First-principles data

With r²SCAN, we obtain for KNa$_{2}$Ca$_{4}$Fe$_{8}$As$_{8}$P$_{4}$ (#2) a density of 4.50 g/cc, an atomization energy per atom of 3.79 eV atom⁻¹ and a DOS(E$_{F}$) of 0.292 per eV per atom.
With r²SCAN, we obtain for Al$_{4}$O$_{5}$ (#166) an atomic volume of 11.7 A^3/atom.
With r2SCAN+U, we obtain for V$_{2}$Si$_{2}$O$_{7}$ (#2) a largest local moment of 1.55 Bohr magnetons, a magnetization of 0.00 T and a min(E$_{non}$-FM) − E$_{FM}$ of -4 meV per magnetic atom.
With r²SCAN, we obtain for ordered ScSb$_{0.5}$As$_{0.5}$ (#166) a net spin moment of 0.00 μ_B/atom.